{"compound": "orthorhombic YNiHfN₃", "space_group": "Pnma", "method": "r²SCAN", "formation energy [eV per atom]": -1.38}
{"compound": "orthorhombic Bi₂WO₆", "space_group": "Aea2", "method": "HSE", "magnetic moment [μB per atom]": 0.00}
{"compound": "orthorhombic CoSnWO₆", "space_group": "Pbcn", "method": "r2SCAN+U+rVV10", "remark": "the magnetic order is undecided", "magnetic moment [μB per atom]": 0.33}
{"compound": "tetragonal AgGaS₂", "space_group": "I4/mcm", "method": "HSE", "calculated least direct gap [eV]": 1.97, "experiment": "AgGaS2 (I-42d): band gap = 2.64 eV (300 K, direct, absorption)"}
{"compound": "tetragonal RuIrSn₆", "space_group": "I4₁22", "method": "r²SCAN", "volume [Å³ per atom]": 21.9}
{"compound": "Ni2Al3Si", "space_group": "P4/nmm", "method": "r²SCAN", "density [g/cm³]": 4.36, "cohesive energy [eV/atom]": 4.59, "states at Fermi level [per eV per atom]": 0.354}
{"compound": "monoclinic MgAl₁₀O₁₆(NO₂)₆(NO₃)₆", "space_group": "C2/m", "system": "spin polarisation off", "method": "r2SCAN+rVV10", "density [g/cm³]": 2.62, "cohesive energy [eV/atom]": 4.67}
{"compound": "tetragonal TlBiO₄", "space_group": "I4₁md", "method": "r²SCAN", "density [g/cm³]": 9.29, "energy above competing phases [meV/atom]": 67, "cohesive energy [eV/atom]": 3.43, "states at Fermi level [per eV per atom]": 0.17}
{"compound": "orthorhombic Zr₂Ta₄Ge₅", "space_group": "Ibam", "system": "spin polarisation off", "method": "r²SCAN", "density [g/cm³]": 11.17, "cohesive energy [eV/atom]": 6.27, "states at Fermi level [per eV per atom]": 0.358}
{"compound": "monoclinic IrCuSi₂", "space_group": "C2/c", "method": "r²SCAN", "formation energy [eV per atom]": -0.41}
{"compound": "trigonal HgGaAsPo", "space_group": "P3m1", "method": "r²SCAN", "calculated band gap [eV]": 0.00}
{"compound": "tetragonal PdS₂O₇", "space_group": "P4̄n2", "method": "vdW-DF-cx", "formation energy [eV per atom]": -0.96}